Computed values

Q: What does PBEsol give for a (100) slab of tetragonal Ra₂GeO₄ in I4/mmm (10.1 Å film)?
A: The valence band maximum below the vacuum level is 3.32 eV.

Q: What does MACE-MPA-0 (machine-learned potential) give for the (100) surface of SrAgZnSi2 in I-4m2 (4.3 Å film)?
A: The surface energy σ is 0.87 J/m².

Task: estimate the HSE06 result for the (100) surface of AuSn5P4 in I4/mmm (5.9 Å film) (remark: doubtful).
Answer: density of states within about 0.2 eV of the Fermi energy 0.307 states/eV per atom

Q: What does r2SCAN+rVV10 give for monoclinic MoVPt₂Se₈ in P2 (remark: doubtful)?
A: The density of states within about 0.4 eV of the Fermi energy is 0.305 states/eV per atom, the spin polarization near E_F is -26.49 % and the highest spin magnetic moment among all atomic sites is 1.532 μB.

Q: What does rev-vdW-DF2 give for a substitutional I impurity at the S site (next to 1 Ca and 3 Mo) in Chevrel phase CaMo₆S₈ (12.5% I)?
A: The density of states within about 0.4 eV of the Fermi energy is 0.417 states/eV per atom.

Q: What does HSE06 give for a slab model of the (100) surface of YbCu₂Si₂ (about 8 Å thick, with Ag for the outermost Cu)?
A: The density of states within about 0.2 eV of the Fermi energy is 0.354 states/eV per atom.

Task: estimate the PBEsol result for a substitutional N impurity at the O site (site 3 of 3) in monoclinic BeV₂O₆ in C2 (2.78% N) (remark: doubtful: the cell isn't fully relaxed).
Answer: cell spin magnetic moment 1 μB and highest spin magnetic moment among all atomic sites 0.558 μB

Task: estimate the r2SCAN result for tetragonal Rh₅Pt₄ in I4/mmm.
Answer: enthalpy of formation -0.02 eV atom⁻¹

Q: What does PBEsol give for a (100) slab of orthorhombic beryllium silicon nitride (7.5 Å film)?
A: The electron affinity (EA) is 3.35 eV.

Task: estimate the PBEsol result for tetragonal Cr₃Al₄ in I4/mmm.
Answer: net spin moment 0.27 Bohr magnetons per atom

Task: estimate the PBEsol+U result for a (001) slab of tetragonal ErAgTe₂ in P4̄2₁m (9.4 Å film).
Answer: valence band maximum below the vacuum level 5.12 eV

Task: estimate the HSE06 result for Nb4NiP in P4/mcc.
Answer: calculated bandgap 0.00 eV

Q: What does PBEsol give for a (001) slab of orthorhombic Zr₃NbN₃ in Cmcm (9.2 Å film)?
A: The calculated bandgap is 0.00 eV.

Task: estimate the PBEsol result for a neutral Ti vacancy (site 1 of 3) in Ti5ZnAl4 in P4/mmm (40-atom cell).
Answer: density of states within about 0.4 eV of the Fermi energy 0.889 states/eV per atom

Q: What does PET-OMat-S (machine-learned potential) give for BaCaLa in P4/nmm?
A: The volume per atom is 46.7 A^3/atom.

Task: estimate the CAM-B3LYP result for a substitutional As impurity at the Si site in ringwoodite (magnesium orthosilicate) (1 in 8).
Answer: calculated HOMO-LUMO gap 4.670 eV, cell spin magnetic moment 1 μB and highest spin magnetic moment among all atomic sites 0.174 μB

Task: estimate the HSE06 result for a substitutional Ge impurity at the Nb site in WC-type niobium nitride in P6̄m2 (1 in 18).
Answer: substitution energy E_sub 5.38 eV

Q: What does mBEEF give for neutral Ge on the Zn site in tetragonal SrMgZnGe₂ in I4̄m2 (25-atom cell)?
A: The density of states within about 0.4 eV of the Fermi energy is 0.332 states/eV per atom.

Q: What does HSE06 give for VMo4Ir5 in P4/mmm?
A: The calculated bandgap is 0.00 eV.

Task: estimate the PBEsol result for a substitutional W impurity at the Mo site in trigonal TaMoSi₂C₄ in P3m1 (1 in 4).
Answer: density of states within about 0.4 eV of the Fermi energy 0.344 states/eV per atom

Q: What does BEEF-vdW give for Ba2PdAu3Zn4 in P-4m2?
A: The density of states within about 0.4 eV of the Fermi energy is 0.460 states/eV per atom.

Task: estimate the r2SCAN result for a (010) slab of monoclinic Ni₃CuSn₃ in Cm (10.1 Å film).
Answer: density of states within about 0.2 eV of the Fermi energy 0.659 states/eV per atom

Task: estimate the r2SCAN+D3(BJ) result for a (112̄0) slab of rhombohedral MgSc₂O in R3m (4.8 Å film).
Answer: calculated bandgap 0.00 eV

Task: estimate the r2SCAN-L result for a neutral Ge vacancy (site 4 of 5) in monoclinic ordered GeSe₀.₄Te₀.₆ in Cm (30-atom cell, from the pure elements) (remark: doubtful: it includes the strain energy of another functional's geometry).
Answer: ΔE_f 0.42 eV

Task: estimate the HSE06 result for a (112̄0) slab of hexagonal Co₂PdNi in P6̄m2 (3.8 Å film) (remark: doubtful: it includes the strain energy of another functional's geometry).
Answer: surface energy σ 1.20 J/m²

Task: estimate the r2SCAN+rVV10 result for a substitutional Na impurity at the Ca site in tetragonal CsCaHF₂ in P4/mmm (1 in 6).
Answer: substitution energy E_sub 4.56 eV

Task: estimate the GAM result for orthorhombic MoSi₃C₄ in Fmm2.
Answer: density of states within about 0.4 eV of the Fermi energy 0.140 states/eV per atom, spin polarization near E_F 82.54 % and highest spin magnetic moment among all atomic sites 1.640 μB

Q: What does optB88-vdW give for monoclinic ordered MgBr₀.₅I₁.₅ in Pm?
A: The calculated largest energy gap near the Fermi level is 3.500 eV and the calculated HOMO-LUMO gap is 3.500 eV.

Task: estimate the PBEsol result for a substitutional Ti impurity at the Y site in ThSi2-type yttrium disilicide (1 in 10).
Answer: substitution energy E_sub 1.82 eV

Q: What does HSEsol+SOC give for the (100) surface of BaAl2S4 in I422 (7.7 Å film)?
A: The calculated min. direct gap is 4.458 eV.
Experimentally, bulk BaAl2S4 (cubic, Pa-3) has a band gap of 4.1 eV.

Task: estimate the r2SCAN result for a substitutional Zn impurity at the Al site (3-fold site) in trigonal Ga₂AlN₂As in P3m1 (1 in 6).
Answer: lattice constant a 3.387 Å, c lattice constant 17.31 Å, avg. dopant–NN distance (3 neighbors) 2.162 Å and relative variation of the volume per atom 0.140 %

Q: What does HISS give for a substitutional Ni impurity at the Hf site in monoclinic hafnium disilicide (HfSi₂) in C2/c (1 in 10)?
A: The density of states within about 0.4 eV of the Fermi energy is 0.180 states/eV per atom.